Compound, Space group, Case, Functional, Work function [eV]
HfCu2In, Fm-3m, "(110) surface, 6.7 Å film", BEEF-vdW, 4.67